{"formula": "Fe3TiSb2(PO4)6", "sg": "P1", "xc": "r2SCAN+U", "elastic constant C11 [GPa]": 128, "elastic constant C12 [GPa]": 30.3, "elastic constant C13 [GPa]": 41.4, "elastic constant C22 [GPa]": 123, "elastic constant C23 [GPa]": 38.0, "elastic constant C33 [GPa]": 85.6}
{"formula": "VPdAu2", "sg": "P21/m", "xc": "r²SCAN", "elastic constant C46 [GPa]": -2.8}